We ran DFT-r2SCAN on TlSbO$_{3}$ [No. 148] (temperature: 300, carriers: holes, doping: 19) and found that its AMSET p-type PF_best/PF_worst at 300 K and the optimal doping for the best axis is 1.2, its p-type zT_max at 300 K for an assumed κ$_{lat}$ is 0.12, its valence-band deformation potential is 3.5 eV and its high-frequency dielectric constant used as input to AMSET is 4.2.

We ran DFT-r2SCAN on sulvanite Cu3NbS4 [P-43m] (temperature: 300, carriers: holes, doping: 19) and found that its AMSET p-type PF_best/PF_worst at 300 K and the optimal doping for the best axis is 1.0, its p-type zT_max at 300 K for an assumed κ$_{lat}$ is 0.43, its valence-band deformation potential is 0.5 eV, its high-frequency dielectric constant used as input to AMSET is 6.1 and its relative permittivity ε$_{r}$ (static, AMSET input) is 6.4.

When BeSnP$_{2}$ [No. 122] (temperature: 300, carriers: holes, doping: 19) is calculated with DFT-r2SCAN, the AMSET p-type PF_best/PF_worst at 300 K and the optimal doping for the best axis is 1.0, the p-type zT_max at 300 K for an assumed κ$_{lat}$ is 0.53, the valence-band deformation potential is 2.3 eV, the high-frequency dielectric constant used as input to AMSET is 9.8 and the relative permittivity ε$_{r}$ (static, AMSET input) is 11.8.

We ran DFT-r2SCAN on AgCd$_{2}$AlSe$_{4}$ [No. 31] (temperature: 300, carriers: holes, doping: 19) and found that its AMSET p-type PF_best/PF_worst at 300 K and the optimal doping for the best axis is 1.4, its p-type zT_max at 300 K for an assumed κ$_{lat}$ is 0.20, its valence-band deformation potential is 1.6 eV, its high-frequency dielectric constant used as input to AMSET is 6.2 and its relative permittivity ε$_{r}$ (static, AMSET input) is 9.2.

When AgMg$_{2}$AlTe$_{4}$ [No. 121] (temperature: 300, carriers: holes, doping: 19) is calculated with DFT-r2SCAN, the AMSET p-type PF_best/PF_worst at 300 K and the optimal doping for the best axis is 1.3, the p-type zT_max at 300 K for an assumed κ$_{lat}$ is 0.27, the valence-band deformation potential is 0.7 eV and the high-frequency dielectric constant used as input to AMSET is 6.1.